Computed values

[r2SCAN] β-SiC, Mg_C (remark: this charge state isn't settled): local magnetic moment on the Mg atom in charge state +3, within its PAW sphere = 0.04 Bohr magnetons, local magnetic moment on the Mg atom in charge state +1, within its PAW sphere = 0.04 Bohr magnetons